Q: What does DFT-r2SCAN give for YFe₂B₂ (space group I4/mmm)?
A: The E_f is -0.34 eV atom⁻¹.

Q: What does DFT-r2SCAN give for ordered Sr₀.₅Ca₀.₅F₂ (space group I4₁/amd)?
A: The E_f is -4.23 eV atom⁻¹.

Q: What does r2SCAN+U give for Mg₄NCl₅ (space group C2/c)?
A: The E_f is -1.72 eV atom⁻¹.

Q: What does DFT-r2SCAN give for B2 MnRh?
A: The E_f is -0.42 eV atom⁻¹.

Task: estimate the DFT-r2SCAN result for Sr₂CoO₃ (space group P4₂/mcm).
Answer: E_f -2.21 eV atom⁻¹

Task: estimate the DFT-r2SCAN result for SrZn(CO₃)₂ (space group P4̄2₁m).
Answer: E_f -1.96 eV atom⁻¹

Task: estimate the DFT-r2SCAN result for HfVOs₂P₂ (space group P6̄2m).
Answer: E_f -0.74 eV atom⁻¹

Q: What does DFT-r2SCAN give for Mn₂NiSn (space group F4̄3m)?
A: The E_f is -0.11 eV atom⁻¹.

Task: estimate the DFT-r2SCAN result for Mn6Co4Ga2Al3 (space group I4/mmm).
Answer: E_f -0.26 eV atom⁻¹

Task: estimate the DFT-r2SCAN result for MnFe4Co5 (space group P4/mmm).
Answer: E_f -0.23 eV atom⁻¹

Q: What does DFT-r2SCAN give for NiMnN (space group P4/mmm)?
A: The E_f is -0.37 eV atom⁻¹.

Task: estimate the DFT-r2SCAN result for Sc₂CBr (space group P6₃/mmc).
Answer: E_f -1.19 eV atom⁻¹